Crystal & Symmetry & System & Method & Remark & Result \\
\hline
Sn$_2$AuPdSr & P4/nmm, tetragonal & (100) facet, 4.7 Å film & r²SCAN+SOC & doubtful & N(E) within ~0.2 eV of E$_F$ 0.620 states/eV per atom \\
SnRu$_5$Ti$_4$ & P4/mmm, tetragonal & (101) facet, 9.0 Å film & LDA & - & N(E) within ~0.2 eV of E$_F$ 0.511 states/eV per atom \\
ordered PbS$_{0.25}$Se$_{0.75}$ & C2/m, monoclinic & (010) facet, 6.4 Å film & LDA & - & computed E$_{gap}$ 0.00 eV \\
Np & P4/nmm & Y substituting for Np (site 2 of 2), 1 in 32 & r2SCAN & - & substitution energy E$_{sub}$ 2.25 eV \\